According to r2SCAN, the (101) face of Mn6Ga2C in P4/mmm, #123 (a half layer of Mn termination above MnGa) has an average surface energy of the two slab faces of 1.77 J m⁻² and a mean direction-averaged surface stress (tensile positive) of 1.2 N/m. According to r2SCAN, the (10-11) surface of Ti5Ga4 in P63/mcm (ending in Ga over Ti and Ga and, on the other side, ending in Ti over Ga) has an average surface energy of the two slab faces of 1.78 J m⁻² and a mean direction-averaged surface stress (tensile positive) of 1.9 N/m. According to r2SCAN, the (11-20) face of Ti2P in P-62m, #189 (2 Ti termination above Ti and, on the other side, Ti termination above 3 P) has an average surface energy of the two slab faces of 2.16 J m⁻² and a mean direction-averaged surface stress (tensile positive) of 1.9 N/m. At the r2SCAN level, the (0001) face of NdMgPt in P-62m, #189 (Nd3Pt termination above Mg3Pt2 and, on the other side, Mg3Pt2 termination above Nd3Pt) shows an average surface energy of the two slab faces of 1.13 J m⁻² and a mean direction-averaged surface stress (tensile positive) of 1.0 N/m. At the r2SCAN+rVV10 level, the (101) surface of AgIn3Sb2Te2 in P-4m2 (ending in Sb over In, Sb and In and, on the other side, ending in Ag over Te) shows an average surface energy of the two slab faces of 0.60 J m⁻² and a mean direction-averaged surface stress (tensile positive) of 0.4 N/m. According to r2SCAN+rVV10, the (10-11) face of ScInTe2 in R3m, #160 (Te termination above In and, on the other side, Te termination above Sc) has an average surface energy of the two slab faces of 0.50 J m⁻² and a mean direction-averaged surface stress (tensile positive) of 0.3 N/m. According to r2SCAN, the (111) surface of PrTi2Al20 in Fd-3m (ending in 3 Al over TiAl3 and, on the other side, ending in Pr over 3 Al) has an average surface energy of the two slab faces of 1.13 J m⁻² and a mean direction-averaged surface stress (tensile positive) of 2.1 N/m. At the r2SCAN level, the (111) face of B2 YAu (Au termination above Y and, on the other side, Y termination above Au) shows an average surface energy of the two slab faces of 1.17 J m⁻² and a mean direction-averaged surface stress (tensile positive) of 1.6 N/m. At the r2SCAN+rVV10 level, the (-112) face of Sb17S27 in P1, #1 (S (out of 3 S) termination above 6 S and, on the other side, 2 S (out of 3 S) termination above S) shows an average surface energy of the two slab faces of 0.23 J m⁻² and a mean direction-averaged surface stress (tensile positive) of 0.3 N/m. According to r2SCAN, the (010) face of SrZrO3 in Cmcm, #63 (O termination above Zr2O2 and, on the other side, Sr2O2 termination above O) has an average surface energy of the two slab faces of 1.26 J m⁻², an energy of occupied surface states above the valence band maximum of 0.73 eV, an onset of empty surface states below the bulk CB edge of 0.39 eV and a mean direction-averaged surface stress (tensile positive) of 1.6 N/m. At the r2SCAN level, the (001) face of Hf2NbIn in P4/mmm, #123 (In termination above Hf and, on the other side, Hf termination above Nb) shows an average surface energy of the two slab faces of 1.53 J m⁻² and a mean direction-averaged surface stress (tensile positive) of 2.5 N/m. According to r2SCAN, the (10-10) face of RuNb3S6 in P6322, #182 (Nb2S4 termination above RuNb2S4 and, on the other side, RuNb2S4 termination above RuNb2S4) has an average surface energy of the two slab faces of 1.58 J m⁻² and a mean direction-averaged surface stress (tensile positive) of 0.1 N/m.